Computed values

With HSE06, we obtain for a neutral vacant Ba site in Ba2MgZn3Al4 (P-4m2, tetragonal) (30-atom cell) an average DOS within approximately ±0.4 eV of the Fermi level of 0.451 states/eV per atom. With r²SCAN, we obtain for a (101)-oriented surface of VPt4 (I4/m, tetragonal) (9.8 Å film) an average distance from each atom to its closest neighbor of 2.615 Å, an extent of the slab's atomic coordinates along the surface normal of 8.933 Å and a minimum interatomic distance of 2.584 Å.